bare MgO(100), reaction Mg(HCOO)2* + 2 H* (on O) → Mg vacancy holding 2 H + Mg(HCOO)2(g) at a top Mg atom (originally bonded to 5 O), 1.41 nm² cell
functional: ωB97M-V//r2SCAN+rVV10
remark: not checked against measurements; a state may be metastable
energy to desorb the etch product: 3.09 eV

fluorinated (111)-oriented slab of bixbyite In2O3 with 3.4 × 10¹⁴ fluorine atoms per cm², reaction InI* + 2 F* → In vacancy + InF2I(g) at a top In atom (originally bonded to 3 O and 3 F), 1.78 nm² surface cell
functional: RPBE//r2SCAN+rVV10
remark: not checked against measurements
energy to desorb the etch product: 3.21 eV

HfF4(100) with one added HfF4 unit, reaction Hf(CH3)3* + F* → HfF(CH3)3(g) at the added Hf atom (originally bonded to 6 F), 1.52 nm² cell
functional: r2SCAN+rVV10
remark: not checked against measurements
energy to desorb the etch product: 1.79 eV

amorphous Al2O3 with 7.2 F per nm², reaction AlCl3* → Al vacancy + AlCl3(g) at a top Al atom (originally bonded to 2 O and 2 F), 1.11 nm² cell
functional: rev-vdW-DF2//r2SCAN+rVV10
remark: not checked against measurements; a state may be metastable; one patch of a glass that a learned potential made; the surface is metastable, as it has a lower form
energy to desorb the etch product: 1.77 eV